Computed values

At the rev-vdW-DF2 level, CuSr2 in I4/mmm, tetragonal shows a near-Fermi-level density of states (DOS, window half-width ≈ 0.2 eV) of 1.022 states/eV per atom and an average v_F of 3.832 10⁵ m/s.
At the r2SCAN level, the (11-20) surface of BaPd2Au in R-3m (4.6 Å film) shows a near-Fermi-level density of states (DOS, window half-width ≈ 0.2 eV) of 0.511 states/eV per atom.
At the r2SCAN level, the (100) facet of Al3Co4Ta in I4/mmm, tetragonal (8.2-Å-thick slab) shows a near-Fermi-level density of states (DOS, window half-width ≈ 0.2 eV) of 0.428 states/eV per atom, a near-E_F spin polarization of 11.90 % and a maximum site-projected spin moment of 1.158 μB.
At the HSE12s level, Co2ZrY in P4/mmm, tetragonal shows a near-Fermi-level density of states (DOS, window half-width ≈ 0.2 eV) of 0.459 states/eV per atom, a near-E_F spin polarization of 15.10 % and a maximum site-projected spin moment of 1.725 μB.
According to vdW-DF3-opt2, the (11-20) facet of WNbTa2C2 in P3m1, trigonal (7.7-Å-thick slab) has a near-Fermi-level density of states (DOS, window half-width ≈ 0.2 eV) of 0.713 states/eV per atom.
According to HISS, the (100) surface of Mo2RuNi in I4/mmm (7.6 Å film) has a near-Fermi-level density of states (DOS, window half-width ≈ 0.2 eV) of 0.583 states/eV per atom.
According to PBEsol, the (110) surface of TaPt3Ni in C2/c (8.5 Å film) has a near-Fermi-level density of states (DOS, window half-width ≈ 0.2 eV) of 0.925 states/eV per atom.
At the HSE06 level, a film, in (010) orientation, of AuAsTe (~8 Å thick, indexed on the ordered crystal's axes, outermost As replaced by Sb) shows a near-Fermi-level density of states (DOS, window half-width ≈ 0.2 eV) of 0.294 states/eV per atom.
According to HSEsol, the (311) facet of Sn2Ir in Fm-3m, cubic (5.7-Å-thick slab) has a near-Fermi-level density of states (DOS, window half-width ≈ 0.2 eV) of 0.427 states/eV per atom.
According to PBEsol, Sn2Ag2Ba in I4/mmm, tetragonal has a near-Fermi-level density of states (DOS, window half-width ≈ 0.2 eV) of 0.359 states/eV per atom.
At the HSE06 level, the (11-20) facet of CuRu3Ta2Ti2 in R3m, rhombohedral (8.7-Å-thick slab) shows a near-Fermi-level density of states (DOS, window half-width ≈ 0.2 eV) of 0.485 states/eV per atom.
At the HSE06 level, a film, in (110) orientation, of NbTi (film thickness ~10 Å) shows a near-Fermi-level density of states (DOS, window half-width ≈ 0.2 eV) of 1.152 states/eV per atom.